Crystal; System; Theory; Remark; Binding energy E_b of the aluminum 2p3/2 level with respect to the vacuum level of the surface without adsorbates (calibrated to one measured line) [eV]
pristine (0001) facet of α-phase Al2O3; "surface Al atom (bonded to H and 3 O; 0.5 Å above the adsorbate-free surface's top heavy atom) beside reacted Si2H6 (split into H5Si2 (on O) and H (on Al)), θ = 0.73 nm⁻²"; PBEsol ΔSCF on r2SCAN+rVV10 geometries; "its lab check passed, but had no case like this; its calibration, in a metal, may not carry over; other products may be lower"; 78.36